Computed values

monoclinic HfO2 (P21/c), vacancy on O's site, threefold O site, neutral, 1e20 defects/cm³ / PBEsol (partly with r2SCAN force constants) + T-matrix and Boltzmann transport (remark: the same calculation in r2SCAN missed its lab check; the host's anharmonic force constants fit less well than usual; a lower structure may have been missed; this charge state may not be the stable one) / ⟨τ$_{ph}$-def⁻¹⟩ at 1.5 THz 2.1 ns⁻¹ / ⟨τ$_{ph}$-def⁻¹⟩ at 2 THz 10 ns⁻¹ / ⟨τ$_{ph}$-def⁻¹⟩ at 3 THz 36 ns⁻¹ / ⟨τ$_{ph}$-def⁻¹⟩ at 4 THz 31 ns⁻¹ / ⟨τ$_{ph}$-def⁻¹⟩ at 6 THz 41 ns⁻¹ / ⟨τ$_{ph}$-def⁻¹⟩ at 8 THz 61 ns⁻¹
zinc-blende SiC, Si-site Mo (Mo$_{\mathrm{Si}}$), neutral, 2 unpaired electrons, 1e20 defects/cm³ / HSE06 (partly with r2SCAN force constants) + T-matrix and Boltzmann transport (remark: the same calculation in r2SCAN missed its lab check; leaves out scattering by the defect's spin or reorientation; from a small supercell, whose images affect the defect strongly) / ⟨τ$_{ph}$-def⁻¹⟩ at 2 THz 0.78 ns⁻¹ / ⟨τ$_{ph}$-def⁻¹⟩ at 3 THz 10 ns⁻¹ / ⟨τ$_{ph}$-def⁻¹⟩ at 4 THz 340 ns⁻¹ / ⟨τ$_{ph}$-def⁻¹⟩ at 6 THz 87 ns⁻¹ / ⟨τ$_{ph}$-def⁻¹⟩ at 8 THz 77 ns⁻¹ / ⟨τ$_{ph}$-def⁻¹⟩ at 12 THz 70 ns⁻¹
cubic C (Fd$\bar{3}$m, cubic), substitutional Mg (Mg$_{\mathrm{C}}$), charge -2, no free-carrier scattering, 1e20 defects/cm³ / PBEsol (partly with r2SCAN force constants) + T-matrix and Boltzmann transport (remark: the same calculation in r2SCAN missed its lab check on dopants that give free carriers; from a small supercell, whose images affect the defect strongly) / ⟨τ$_{ph}$-def⁻¹⟩ at 4 THz 0.61 ns⁻¹ / ⟨τ$_{ph}$-def⁻¹⟩ at 6 THz 4.8 ns⁻¹ / ⟨τ$_{ph}$-def⁻¹⟩ at 8 THz 86 ns⁻¹ / ⟨τ$_{ph}$-def⁻¹⟩ at 12 THz 100 ns⁻¹ / ⟨τ$_{ph}$-def⁻¹⟩ at 16 THz 170 ns⁻¹ / ⟨τ$_{ph}$-def⁻¹⟩ at 24 THz 110 ns⁻¹
cubic GaAs, Ga-site Cu (Cu$_{\mathrm{Ga}}$), charge -2, no free-carrier scattering, 1e20 defects/cm³ / r2SCAN + T-matrix and Boltzmann transport (remark: this method missed its lab check on dopants that give free carriers; the defect's scattering is probably a little low; the change in the bonds probably reaches beyond the atoms calculated) / ⟨τ$_{ph}$-def⁻¹⟩ at 0.5 THz 0.0090 ns⁻¹ / ⟨τ$_{ph}$-def⁻¹⟩ at 1 THz 0.18 ns⁻¹ / ⟨τ$_{ph}$-def⁻¹⟩ at 1.5 THz 1.6 ns⁻¹ / ⟨τ$_{ph}$-def⁻¹⟩ at 2 THz 8.8 ns⁻¹ / ⟨τ$_{ph}$-def⁻¹⟩ at 3 THz 25 ns⁻¹ / ⟨τ$_{ph}$-def⁻¹⟩ at 4 THz 1.3 ns⁻¹
zinc-blende InP (F$\bar{4}$3m, cubic), In-site Mo (Mo$_{\mathrm{In}}$), charge +1, 2 unpaired electrons, no free-carrier scattering, 1e20 defects/cm³ / PBEsol (partly with r2SCAN force constants) + T-matrix and Boltzmann transport (remark: the same calculation in r2SCAN missed its lab check on dopants that give free carriers; the defect's scattering is probably a little low; leaves out scattering by the defect's spin or reorientation) / ⟨τ$_{ph}$-def⁻¹⟩ at 0.5 THz 0.020 ns⁻¹ / ⟨τ$_{ph}$-def⁻¹⟩ at 1 THz 0.94 ns⁻¹ / ⟨τ$_{ph}$-def⁻¹⟩ at 1.5 THz 15 ns⁻¹ / ⟨τ$_{ph}$-def⁻¹⟩ at 2 THz 48 ns⁻¹ / ⟨τ$_{ph}$-def⁻¹⟩ at 3 THz 8.1 ns⁻¹
zinc-blende AlAs (F$\bar{4}$3m, cubic), Al-site Co (Co$_{\mathrm{Al}}$), charge -1, 3 unpaired electrons, no free-carrier scattering, 1e20 defects/cm³ / r2SCAN + T-matrix and Boltzmann transport (remark: this method missed its lab check on dopants that give free carriers; the defect's scattering is probably a little low; leaves out scattering by the defect's spin or reorientation) / ⟨τ$_{ph}$-def⁻¹⟩ at 0.5 THz 0.0071 ns⁻¹ / ⟨τ$_{ph}$-def⁻¹⟩ at 1 THz 0.13 ns⁻¹ / ⟨τ$_{ph}$-def⁻¹⟩ at 1.5 THz 0.87 ns⁻¹ / ⟨τ$_{ph}$-def⁻¹⟩ at 2 THz 4.4 ns⁻¹ / ⟨τ$_{ph}$-def⁻¹⟩ at 3 THz 29 ns⁻¹ / ⟨τ$_{ph}$-def⁻¹⟩ at 4 THz 25 ns⁻¹
3C-GaP, P-site Ge (Ge$_{\mathrm{P}}$), charge -1, no free-carrier scattering, 1e20 defects/cm³ / HSE06 (partly with r2SCAN force constants) + T-matrix and Boltzmann transport (remark: the same calculation in r2SCAN missed its lab check on dopants that give free carriers; the defect's scattering is probably a little low) / ⟨τ$_{ph}$-def⁻¹⟩ at 0.5 THz 0.0042 ns⁻¹ / ⟨τ$_{ph}$-def⁻¹⟩ at 1 THz 0.083 ns⁻¹ / ⟨τ$_{ph}$-def⁻¹⟩ at 1.5 THz 0.63 ns⁻¹ / ⟨τ$_{ph}$-def⁻¹⟩ at 2 THz 4.6 ns⁻¹ / ⟨τ$_{ph}$-def⁻¹⟩ at 3 THz 50 ns⁻¹
monoclinic Ga$_{2}$O$_{3}$, Ga-site Cu (Cu$_{\mathrm{Ga}}$), octahedral Ga site, neutral, 2 unpaired electrons, 1e20 defects/cm³ / PBEsol (partly with r2SCAN force constants) + T-matrix and Boltzmann transport (remark: the same calculation in r2SCAN missed its lab check; leaves out scattering by the defect's spin or reorientation) / ⟨τ$_{ph}$-def⁻¹⟩ at 1.5 THz 0.35 ns⁻¹ / ⟨τ$_{ph}$-def⁻¹⟩ at 2 THz 1.1 ns⁻¹ / ⟨τ$_{ph}$-def⁻¹⟩ at 3 THz 3.9 ns⁻¹ / ⟨τ$_{ph}$-def⁻¹⟩ at 4 THz 20 ns⁻¹ / ⟨τ$_{ph}$-def⁻¹⟩ at 6 THz 28 ns⁻¹
β-Si$_{3}$N$_{4}$, Si-site Mg (Mg$_{\mathrm{Si}}$), charge -2, no free-carrier scattering, 1e20 defects/cm³ / PBEsol (partly with r2SCAN force constants) + T-matrix and Boltzmann transport (remark: the same calculation in r2SCAN missed its lab check on dopants that give free carriers; the defect's scattering is probably a little low; this method makes the pure crystal's conductivity far too high) / ⟨τ$_{ph}$-def⁻¹⟩ at 2 THz 1.1 ns⁻¹ / ⟨τ$_{ph}$-def⁻¹⟩ at 3 THz 11 ns⁻¹ / ⟨τ$_{ph}$-def⁻¹⟩ at 4 THz 19 ns⁻¹ / ⟨τ$_{ph}$-def⁻¹⟩ at 6 THz 180 ns⁻¹ / ⟨τ$_{ph}$-def⁻¹⟩ at 8 THz 160 ns⁻¹ / ⟨τ$_{ph}$-def⁻¹⟩ at 12 THz 100 ns⁻¹
c-BN, B-site Hf (Hf$_{\mathrm{B}}$), charge +1, no free-carrier scattering, 1e20 defects/cm³ / HSE06 (partly with r2SCAN force constants) + T-matrix and Boltzmann transport (remark: the same calculation in r2SCAN missed its lab check on dopants that give free carriers; the defect's scattering is probably a little low; from a small supercell, whose images affect the defect strongly) / ⟨τ$_{ph}$-def⁻¹⟩ at 3 THz 110 ns⁻¹ / ⟨τ$_{ph}$-def⁻¹⟩ at 4 THz 470 ns⁻¹ / ⟨τ$_{ph}$-def⁻¹⟩ at 6 THz 54 ns⁻¹ / ⟨τ$_{ph}$-def⁻¹⟩ at 8 THz 58 ns⁻¹ / ⟨τ$_{ph}$-def⁻¹⟩ at 12 THz 110 ns⁻¹ / ⟨τ$_{ph}$-def⁻¹⟩ at 16 THz 130 ns⁻¹
bixbyite In$_{2}$O$_{3}$ (Ia$\bar{3}$, cubic), In-site Cr (Cr$_{\mathrm{In}}$), C2-symmetric In site, charge +1, 2 unpaired electrons, no free-carrier scattering, 1e20 defects/cm³ / PBEsol (partly with r2SCAN force constants) + T-matrix and Boltzmann transport (remark: the same calculation in r2SCAN missed its lab check on dopants that give free carriers; the defect's scattering is probably a little low; leaves out scattering by the defect's spin or reorientation) / ⟨τ$_{ph}$-def⁻¹⟩ at 0.5 THz 0.015 ns⁻¹ / ⟨τ$_{ph}$-def⁻¹⟩ at 1 THz 0.25 ns⁻¹ / ⟨τ$_{ph}$-def⁻¹⟩ at 1.5 THz 1.3 ns⁻¹ / ⟨τ$_{ph}$-def⁻¹⟩ at 2 THz 5.0 ns⁻¹ / ⟨τ$_{ph}$-def⁻¹⟩ at 3 THz 34 ns⁻¹ / ⟨τ$_{ph}$-def⁻¹⟩ at 4 THz 54 ns⁻¹
alpha-Al$_{2}$O$_{3}$ (R$\bar{3}$c, rhombohedral), Na in an interstitial position (Na$_{\mathrm{i}}$), charge +1, no free-carrier scattering, 1e20 defects/cm³ / HSE06 (partly with r2SCAN force constants) + T-matrix and Boltzmann transport (remark: the same calculation in r2SCAN missed its lab check on dopants that give free carriers; the defect's scattering is probably a little low) / ⟨τ$_{ph}$-def⁻¹⟩ at 2 THz 0.32 ns⁻¹ / ⟨τ$_{ph}$-def⁻¹⟩ at 3 THz 1.6 ns⁻¹ / ⟨τ$_{ph}$-def⁻¹⟩ at 4 THz 5.6 ns⁻¹ / ⟨τ$_{ph}$-def⁻¹⟩ at 6 THz 58 ns⁻¹ / ⟨τ$_{ph}$-def⁻¹⟩ at 8 THz 140 ns⁻¹ / ⟨τ$_{ph}$-def⁻¹⟩ at 12 THz 160 ns⁻¹
c-BP, B-site As (As$_{\mathrm{B}}$), charge +1, 1 unpaired electron, no free-carrier scattering, 1e20 defects/cm³ / PBEsol (partly with r2SCAN force constants) + T-matrix and Boltzmann transport (remark: the same calculation in r2SCAN missed its lab check on dopants that give free carriers; leaves out scattering by the defect's spin or reorientation; from a small supercell, whose images affect the defect strongly) / ⟨τ$_{ph}$-def⁻¹⟩ at 1.5 THz 0.32 ns⁻¹ / ⟨τ$_{ph}$-def⁻¹⟩ at 2 THz 1.3 ns⁻¹ / ⟨τ$_{ph}$-def⁻¹⟩ at 3 THz 23 ns⁻¹ / ⟨τ$_{ph}$-def⁻¹⟩ at 4 THz 540 ns⁻¹ / ⟨τ$_{ph}$-def⁻¹⟩ at 6 THz 71 ns⁻¹ / ⟨τ$_{ph}$-def⁻¹⟩ at 8 THz 98 ns⁻¹
zinc-blende GeSi, Si-site In (In$_{\mathrm{Si}}$), ordered model, charge -1, no free-carrier scattering, 1e20 defects/cm³ / PBEsol (partly with r2SCAN force constants) + T-matrix and Boltzmann transport (remark: the same calculation in r2SCAN missed its lab check on dopants that give free carriers; the real, disordered material conducts heat much less well) / ⟨τ$_{ph}$-def⁻¹⟩ at 0.5 THz 0.027 ns⁻¹ / ⟨τ$_{ph}$-def⁻¹⟩ at 1 THz 0.72 ns⁻¹ / ⟨τ$_{ph}$-def⁻¹⟩ at 1.5 THz 19 ns⁻¹ / ⟨τ$_{ph}$-def⁻¹⟩ at 2 THz 120 ns⁻¹ / ⟨τ$_{ph}$-def⁻¹⟩ at 3 THz 61 ns⁻¹ / ⟨τ$_{ph}$-def⁻¹⟩ at 4 THz 54 ns⁻¹
diamond-cubic Ge, H in an interstitial position (H$_{\mathrm{i}}$), charge +1, no free-carrier scattering, 1e20 defects/cm³ / HSE06 (partly with r2SCAN force constants) + T-matrix and Boltzmann transport (remark: the same calculation in r2SCAN missed its lab check on dopants that give free carriers; rough, as an atom is too loosely held to be harmonic) / ⟨τ$_{ph}$-def⁻¹⟩ at 0.5 THz 0.0032 ns⁻¹ / ⟨τ$_{ph}$-def⁻¹⟩ at 1 THz 0.054 ns⁻¹ / ⟨τ$_{ph}$-def⁻¹⟩ at 1.5 THz 0.74 ns⁻¹ / ⟨τ$_{ph}$-def⁻¹⟩ at 2 THz 42 ns⁻¹ / ⟨τ$_{ph}$-def⁻¹⟩ at 3 THz 13 ns⁻¹ / ⟨τ$_{ph}$-def⁻¹⟩ at 4 THz 4.4 ns⁻¹
cubic GaSb, Ga-site In (In$_{\mathrm{Ga}}$), neutral, 1e20 defects/cm³ / r2SCAN + T-matrix and Boltzmann transport (remark: this method missed its lab check) / ⟨τ$_{ph}$-def⁻¹⟩ at 0.5 THz 0.017 ns⁻¹ / ⟨τ$_{ph}$-def⁻¹⟩ at 1 THz 0.73 ns⁻¹ / ⟨τ$_{ph}$-def⁻¹⟩ at 1.5 THz 37 ns⁻¹ / ⟨τ$_{ph}$-def⁻¹⟩ at 2 THz 19 ns⁻¹ / ⟨τ$_{ph}$-def⁻¹⟩ at 3 THz 0.68 ns⁻¹
wurtzite ZnO (P63mc), Ti on Zn's site, charge +2, no free-carrier scattering, 1e20 defects/cm³ / r2SCAN + T-matrix and Boltzmann transport (remark: this method missed its lab check on dopants that give free carriers; the defect's scattering is probably a little low) / ⟨τ$_{ph}$-def⁻¹⟩ at 1.5 THz 1.4 ns⁻¹ / ⟨τ$_{ph}$-def⁻¹⟩ at 2 THz 4.4 ns⁻¹ / ⟨τ$_{ph}$-def⁻¹⟩ at 3 THz 40 ns⁻¹ / ⟨τ$_{ph}$-def⁻¹⟩ at 4 THz 53 ns⁻¹
monoclinic ZrO2 (P21/c), Al on Zr's site, charge -1, no free-carrier scattering, 1e20 defects/cm³ / HSE06 (partly with r2SCAN force constants) + T-matrix and Boltzmann transport (remark: the same calculation in r2SCAN missed its lab check on dopants that give free carriers; the defect's scattering is probably a little low; the host's anharmonic force constants fit less well than usual) / ⟨τ$_{ph}$-def⁻¹⟩ at 1.5 THz 2.1 ns⁻¹ / ⟨τ$_{ph}$-def⁻¹⟩ at 2 THz 7.1 ns⁻¹ / ⟨τ$_{ph}$-def⁻¹⟩ at 3 THz 51 ns⁻¹ / ⟨τ$_{ph}$-def⁻¹⟩ at 4 THz 100 ns⁻¹ / ⟨τ$_{ph}$-def⁻¹⟩ at 6 THz 95 ns⁻¹ / ⟨τ$_{ph}$-def⁻¹⟩ at 8 THz 130 ns⁻¹
zinc-blende BAs, As-site O (O$_{\mathrm{As}}$), charge -1, 2 unpaired electrons, O relaxed off the site, no free-carrier scattering, 1e20 defects/cm³ / PBEsol (partly with r2SCAN force constants) + T-matrix and Boltzmann transport (remark: the same calculation in r2SCAN missed its lab check on dopants that give free carriers; leaves out scattering by the defect's spin or reorientation; from a small supercell, whose images affect the defect strongly) / ⟨τ$_{ph}$-def⁻¹⟩ at 1.5 THz 1.0 ns⁻¹ / ⟨τ$_{ph}$-def⁻¹⟩ at 2 THz 3.5 ns⁻¹ / ⟨τ$_{ph}$-def⁻¹⟩ at 3 THz 23 ns⁻¹ / ⟨τ$_{ph}$-def⁻¹⟩ at 4 THz 89 ns⁻¹ / ⟨τ$_{ph}$-def⁻¹⟩ at 6 THz 87 ns⁻¹ / ⟨τ$_{ph}$-def⁻¹⟩ at 8 THz 78 ns⁻¹
ZnInGaO4 (R3m), N on O's site, ordered model, (3 Ga + 1 Zn)-coordinated O site, charge -1, no free-carrier scattering, 1e20 defects/cm³ / r2SCAN + T-matrix and Boltzmann transport (remark: this method missed its lab check on dopants that give free carriers; the defect's scattering is probably a little low; the real, disordered material conducts heat much less well) / ⟨τ$_{ph}$-def⁻¹⟩ at 0.5 THz 0.0046 ns⁻¹ / ⟨τ$_{ph}$-def⁻¹⟩ at 1 THz 0.068 ns⁻¹ / ⟨τ$_{ph}$-def⁻¹⟩ at 1.5 THz 0.35 ns⁻¹ / ⟨τ$_{ph}$-def⁻¹⟩ at 2 THz 1.7 ns⁻¹ / ⟨τ$_{ph}$-def⁻¹⟩ at 3 THz 16 ns⁻¹ / ⟨τ$_{ph}$-def⁻¹⟩ at 4 THz 13 ns⁻¹
diamond cubic Si (Fd$\bar{3}$m, cubic), Fe in an interstitial position (Fe$_{\mathrm{i}}$), charge +1, 3 unpaired electrons, no free-carrier scattering, 1e20 defects/cm³ / r2SCAN + T-matrix and Boltzmann transport (remark: this method missed its lab check on dopants that give free carriers; leaves out scattering by the defect's spin or reorientation; rough, as its electronic state depends on the k-points) / ⟨τ$_{ph}$-def⁻¹⟩ at 1 THz 0.14 ns⁻¹ / ⟨τ$_{ph}$-def⁻¹⟩ at 1.5 THz 0.93 ns⁻¹ / ⟨τ$_{ph}$-def⁻¹⟩ at 2 THz 5.6 ns⁻¹ / ⟨τ$_{ph}$-def⁻¹⟩ at 3 THz 68 ns⁻¹ / ⟨τ$_{ph}$-def⁻¹⟩ at 4 THz 78 ns⁻¹ / ⟨τ$_{ph}$-def⁻¹⟩ at 6 THz 91 ns⁻¹
rutile SnO2 (P42/mnm), Mg on Sn's site, charge -2, no free-carrier scattering, 1e20 defects/cm³ / HSE06 (partly with r2SCAN force constants) + T-matrix and Boltzmann transport (remark: the same calculation in r2SCAN missed its lab check on dopants that give free carriers; the defect's scattering is probably a little low) / ⟨τ$_{ph}$-def⁻¹⟩ at 1.5 THz 0.91 ns⁻¹ / ⟨τ$_{ph}$-def⁻¹⟩ at 2 THz 2.8 ns⁻¹ / ⟨τ$_{ph}$-def⁻¹⟩ at 3 THz 18 ns⁻¹ / ⟨τ$_{ph}$-def⁻¹⟩ at 4 THz 51 ns⁻¹ / ⟨τ$_{ph}$-def⁻¹⟩ at 6 THz 92 ns⁻¹ / ⟨τ$_{ph}$-def⁻¹⟩ at 8 THz 79 ns⁻¹
cubic AlSb (F$\bar{4}$3m, cubic), Sb-site C (C$_{\mathrm{Sb}}$), charge -1, no free-carrier scattering, 1e20 defects/cm³ / PBEsol (partly with r2SCAN force constants) + T-matrix and Boltzmann transport (remark: the same calculation in r2SCAN missed its lab check on dopants that give free carriers; the defect's scattering is probably a little low) / ⟨τ$_{ph}$-def⁻¹⟩ at 0.5 THz 0.094 ns⁻¹ / ⟨τ$_{ph}$-def⁻¹⟩ at 1 THz 2.1 ns⁻¹ / ⟨τ$_{ph}$-def⁻¹⟩ at 1.5 THz 24 ns⁻¹ / ⟨τ$_{ph}$-def⁻¹⟩ at 2 THz 100 ns⁻¹ / ⟨τ$_{ph}$-def⁻¹⟩ at 3 THz 220 ns⁻¹
wurtzite GaN, N-site As (As$_{\mathrm{N}}$), charge +1, 1 unpaired electron, no free-carrier scattering, 1e20 defects/cm³ / r2SCAN + T-matrix and Boltzmann transport (remark: this method missed its lab check on dopants that give free carriers; the defect's scattering is probably a little low; leaves out scattering by the defect's spin or reorientation; rough, as its electronic state depends on the k-points; sensitive to a small gap between the defect's levels) / ⟨τ$_{ph}$-def⁻¹⟩ at 1 THz 0.35 ns⁻¹ / ⟨τ$_{ph}$-def⁻¹⟩ at 1.5 THz 2.1 ns⁻¹ / ⟨τ$_{ph}$-def⁻¹⟩ at 2 THz 8.6 ns⁻¹ / ⟨τ$_{ph}$-def⁻¹⟩ at 3 THz 140 ns⁻¹ / ⟨τ$_{ph}$-def⁻¹⟩ at 4 THz 120 ns⁻¹ / ⟨τ$_{ph}$-def⁻¹⟩ at 6 THz 77 ns⁻¹
α-BeO, Be-site Mg (Mg$_{\mathrm{Be}}$), neutral, 1e20 defects/cm³ / HSE06 (partly with r2SCAN force constants) + T-matrix and Boltzmann transport (remark: the same calculation in r2SCAN missed its lab check) / ⟨τ$_{ph}$-def⁻¹⟩ at 3 THz 1.0 ns⁻¹ / ⟨τ$_{ph}$-def⁻¹⟩ at 4 THz 4.8 ns⁻¹ / ⟨τ$_{ph}$-def⁻¹⟩ at 6 THz 110 ns⁻¹ / ⟨τ$_{ph}$-def⁻¹⟩ at 8 THz 190 ns⁻¹ / ⟨τ$_{ph}$-def⁻¹⟩ at 12 THz 74 ns⁻¹ / ⟨τ$_{ph}$-def⁻¹⟩ at 16 THz 58 ns⁻¹
zinc-blende InAs (F-43m), P on In's site, charge +2, no free-carrier scattering, 1e20 defects/cm³ / r2SCAN + T-matrix and Boltzmann transport (remark: this method missed its lab check on dopants that give free carriers; the defect's scattering is probably a little low; the host's gap nearly or wholly closes in this functional) / ⟨τ$_{ph}$-def⁻¹⟩ at 0.5 THz 0.050 ns⁻¹ / ⟨τ$_{ph}$-def⁻¹⟩ at 1 THz 1.7 ns⁻¹ / ⟨τ$_{ph}$-def⁻¹⟩ at 1.5 THz 45 ns⁻¹ / ⟨τ$_{ph}$-def⁻¹⟩ at 2 THz 80 ns⁻¹
w-AlN, Al-site W (W$_{\mathrm{Al}}$), charge +1, 2 unpaired electrons, no free-carrier scattering, 1e20 defects/cm³ / HSE06 (partly with r2SCAN force constants) + T-matrix and Boltzmann transport (remark: the same calculation in r2SCAN missed its lab check on dopants that give free carriers; the defect's scattering is probably a little low; leaves out scattering by the defect's spin or reorientation) / ⟨τ$_{ph}$-def⁻¹⟩ at 2 THz 51 ns⁻¹ / ⟨τ$_{ph}$-def⁻¹⟩ at 3 THz 170 ns⁻¹ / ⟨τ$_{ph}$-def⁻¹⟩ at 4 THz 320 ns⁻¹ / ⟨τ$_{ph}$-def⁻¹⟩ at 6 THz 84 ns⁻¹ / ⟨τ$_{ph}$-def⁻¹⟩ at 8 THz 89 ns⁻¹ / ⟨τ$_{ph}$-def⁻¹⟩ at 12 THz 90 ns⁻¹